Simulation summary

Calculations on a Cl atom (bonded to 2 Zr of the surface) of reacted SiMeCl3 (split into CH3Cl2Si (on O and Zr) and Cl (on Zr)) on bare monoclinic ZrO2(-111) (coverage 0.75 per nm²) with PBEsol ΔSCF on r²SCAN+rVV10 geometries (remark: not checked against measurements; other products may be lower) yield a core-level Cl 2p3/2 binding-energy shift (relative to Cl bonded to Si in gaseous SiMeCl3) of -2.85 eV.

With r²SCAN ΔSCF on r²SCAN+rVV10 geometries, we obtain for a Cl atom (bonded to 3 Ta of the surface; one of 2 alike) of reacted SiH2Cl2 (split into SiH (on Ta), H (on Ta) and 2 × Cl (on Ta)) on clean Ta(110) (adsorbed at an areal density of 0.81/nm²) (remark: not checked against measurements; other products may be lower) a core-level Cl 2p3/2 binding-energy shift (relative to Cl bonded to Si in gaseous SiH2Cl2, after adding the adsorbate-free surface's work function) of -2.08 eV, an initial-state part of the Cl 2p3/2 shift (relative to Cl bonded to Si in gaseous SiH2Cl2, after adding the adsorbate-free surface's work function) of 1.22 eV and a final-state (screening) part of the Cl 2p3/2 shift (relative to Cl bonded to Si in gaseous SiH2Cl2, after adding the adsorbate-free surface's work function) of -3.30 eV.

Calculations on a Cl atom (in AlCl; bonded to Al; accepting an H bond from O) of the adsorbed product of the step O-H* + O-AlCl2* → (O)2AlCl* + HCl (earlier: AlCl3 monomer binds at O-H and loses Cl as HCl) on amorphous InGaZnO4 with 6.9 OH per nm² (coverage 0.86 per nm²) with r²SCAN ΔSCF on r²SCAN+rVV10 geometries (remark: not checked against measurements; one small patch, and a learned potential made the glass; the surface is metastable, as it has a lower form; the product may have lower forms) yield a core-level Cl 2p3/2 binding-energy shift (relative to Cl bonded to Al in gaseous AlCl3) of -3.05 eV, an initial-state part of the Cl 2p3/2 shift (relative to Cl bonded to Al in gaseous AlCl3) of -1.88 eV and a final-state (screening) part of the Cl 2p3/2 shift (relative to Cl bonded to Al in gaseous AlCl3) of -1.17 eV.

Calculations on a Cl atom (bonded to Hf of the surface) of reacted HCl (split into Cl (on Hf) and H (on O)) on amorphous HfO2 with 6.7 F per nm² (coverage 0.84 per nm²) with PBEsol ΔSCF on r²SCAN+rVV10 geometries (remark: not checked against measurements; one small patch, and a learned potential made the glass; the surface is metastable, as it has a lower form; other products may be lower) yield a core-level Cl 2p3/2 binding-energy shift (relative to Cl bonded to H in gaseous HCl) of -4.00 eV.

Calculations on a Cl atom (in Cl2MoO2; bonded to Mo; one of 2 alike) of reacted MoO2Cl2 (turned into Cl2FMoO2 (with F from the slab, on F and Ti)) on fluorinated anatase TiO₂(101) bearing F at 5.2 terminal and 5.2 bridging sites per nm² (adsorbed at an areal density of 0.86/nm²) with r²SCAN ΔSCF on r²SCAN+rVV10 geometries (remark: not checked against measurements; other products may be lower) yield a core-level Cl 2p3/2 binding-energy shift (relative to Cl bonded to Mo in gaseous MoO2Cl2) of -1.09 eV, an initial-state part of the Cl 2p3/2 shift (relative to Cl bonded to Mo in gaseous MoO2Cl2) of 0.56 eV and a final-state (screening) part of the Cl 2p3/2 shift (relative to Cl bonded to Mo in gaseous MoO2Cl2) of -1.65 eV.

Calculations on a Cl atom (in Cl4W; bonded to W, and to Ni of the surface; Cl-W 2.35 Å, Cl-surface Ni 2.43 Å) of reacted WCl5 (split into Cl4W (on Ni and Si) and Cl (on Si)) on bare (010) surface of NiSi (space group Pnma, b < a and b < c) (adsorbed at an areal density of 0.89/nm²) with r²SCAN ΔSCF on r²SCAN+rVV10 geometries (remark: not checked against measurements; the thin slab distorts; the surface is metastable, as it has a lower form; other products may be lower) yield a core-level Cl 2p3/2 binding-energy shift (relative to Cl bonded to H in gaseous HCl, after adding the adsorbate-free surface's work function) of -4.12 eV, an initial-state part of the Cl 2p3/2 shift (relative to Cl bonded to H in gaseous HCl, after adding the adsorbate-free surface's work function) of 0.04 eV and a final-state (screening) part of the Cl 2p3/2 shift (relative to Cl bonded to H in gaseous HCl, after adding the adsorbate-free surface's work function) of -4.16 eV.

With PBEsol ΔSCF on r²SCAN+rVV10 geometries, we obtain for a Cl atom (in AlCl2; bonded to Al) of the adsorbed product of the step O-H* + AlCl3 → O-AlCl2* + HCl on a-Ta₂O₅ (4.7 OH/nm²) (adsorbed at an areal density of 0.79/nm²) (remark: not checked against measurements; one small patch, and a learned potential made the glass; the surface is metastable, as it has a lower form; the product may have lower forms) a core-level Cl 2p3/2 binding-energy shift (relative to Cl bonded to Al in gaseous AlCl3) of -3.50 eV.

Calculations on a Cl atom (bonded to Nb; Cl-Nb 2.32 Å; one of 4 alike) of intact adsorbed NbCl5 on TMS-functionalized α-cristobalite SiO₂(101) with 2.4 O-TMS and 2.4 OH per nm² (adsorbed at an areal density of 0.61/nm²) with HSE06 ΔSCF on r²SCAN+rVV10 geometries (remark: not checked against measurements; one of several forms of this termination) yield a core-level Cl 2p3/2 binding-energy shift (relative to Cl bonded to Nb in gaseous NbCl5, a mean over 5 such atoms) of -1.99 eV.

With RPBE ΔSCF on r²SCAN+rVV10 geometries, we obtain for a Cl atom (bonded to W) of intact adsorbed WCl5 on bare TiN (100) substrate (adsorbed at an areal density of 0.86/nm²) (remark: not checked against measurements; a charge-transfer final state, so the main line may lie higher) a core-level Cl 2p3/2 binding-energy shift (relative to Cl bonded to H in gaseous HCl, after adding the adsorbate-free surface's work function) of -6.97 eV.

With r²SCAN ΔSCF on r²SCAN+rVV10 geometries, we obtain for a Cl atom (bonded to Cl, and to Ga of the surface) of intact adsorbed Cl2 on bare In₀.₅Ga₀.₅As (110) substrate (adsorbed at an areal density of 0.69/nm²) (remark: not checked against measurements; the alloy is an ordered stand-in; at best metastable, as a reacted form is lower; less sure, as electrons probably drifted into a level that the hole pulls down) a core-level Cl 2p3/2 binding-energy shift (relative to Cl bonded to Cl in gaseous Cl2) of -4.16 eV and a final-state (screening) part of the Cl 2p3/2 shift (relative to Cl bonded to Cl in gaseous Cl2) of -3.85 eV.

Calculations on a Cl atom (in Cl3Zr; bonded to Zr; one of 3 alike) of reacted ZrCl4 (split into Cl3Zr (on Si) and Cl (on Si)) on bare Si(111), with adatoms and rest atoms (2×2) (adsorbed at an areal density of 0.65/nm²) with PBEsol ΔSCF on r²SCAN+rVV10 geometries (remark: not checked against measurements; the real surface's full reconstruction is left out; other products may be lower) yield a core-level Cl 2p3/2 binding-energy shift (relative to Cl bonded to Zr in gaseous ZrCl4) of -2.50 eV.

Calculations on a Cl atom (bonded to Si of the surface; one of 2 alike) of reacted Si2Cl6 (split into Cl4Si2 (on N and Si) and 2 × Cl (on Si)) on beta-Si₃N₄ (0001) (clean surface) (adsorbed at an areal density of 0.67/nm²) with r²SCAN ΔSCF on r²SCAN+rVV10 geometries (remark: not checked against measurements; the surface is metastable, as it has a lower form; other products may be lower) yield a core-level Cl 2p3/2 binding-energy shift (relative to Cl bonded to Si in gaseous Si2Cl6) of -1.63 eV, an initial-state part of the Cl 2p3/2 shift (relative to Cl bonded to Si in gaseous Si2Cl6) of -0.64 eV and a final-state (screening) part of the Cl 2p3/2 shift (relative to Cl bonded to Si in gaseous Si2Cl6) of -0.99 eV.

Calculations on a Cl atom (bonded to Si, and to Pt of the surface) of intact adsorbed SiMe3Cl on bare Pt(111) (coverage 0.94 per nm²) with r²SCAN ΔSCF on r²SCAN+rVV10 geometries (remark: not checked against measurements; at best metastable, as a reacted form is lower) yield a core-level Cl 2p3/2 binding-energy shift (relative to Cl bonded to Si in gaseous SiMe3Cl, after adding the adsorbate-free surface's work function) of -0.64 eV, an initial-state part of the Cl 2p3/2 shift (relative to Cl bonded to Si in gaseous SiMe3Cl, after adding the adsorbate-free surface's work function) of 1.96 eV and a final-state (screening) part of the Cl 2p3/2 shift (relative to Cl bonded to Si in gaseous SiMe3Cl, after adding the adsorbate-free surface's work function) of -2.60 eV.

Calculations on a Cl atom (in Cl3Ti; bonded to Ti; one of 3 alike) of the adsorbed product of the step TiCl4 → TiCl3* + Cl* on clean Au(111) (adsorbed at an areal density of 0.86/nm²) with RPBE ΔSCF on r²SCAN+rVV10 geometries (remark: not checked against measurements; the real surface's full reconstruction is left out; the product may have lower forms) yield a core-level Cl 2p3/2 binding-energy shift (relative to Cl bonded to Ti in gaseous TiCl4, after adding the adsorbate-free surface's work function) of -2.70 eV.

Calculations on a Cl atom (bonded to Al of the surface) of the adsorbed product of the step WCl5 → WCl4* + Cl* on clean Al(111) (adsorbed at an areal density of 0.91/nm²) with RPBE ΔSCF on r²SCAN+rVV10 geometries (remark: not checked against measurements; the product may have lower forms) yield a core-level Cl 2p3/2 binding-energy shift (relative to Cl bonded to H in gaseous HCl, after adding the adsorbate-free surface's work function) of -5.37 eV.